Computed values

1. α-germanium nitride, +3.6% strain along the [0001] axis, no transverse cell relaxation: PBEsol energy difference ΔE with respect to the unstrained lattice 15.27 meV per atom, stress along the uniaxial loading direction (positive for tension) 10.78 GPa
2. Cd3PAs (P-6m2): optB88-vdW N(E) within ~0.2 eV of EF 0.122 states/eV per atom
3. YInTe2Cl2, two-dimensional (2D) nanosheet: PBE me* 0.82 m_e
4. CoPdGe (P3m1): LDA net spin moment 0.26 Bohr magnetons per atom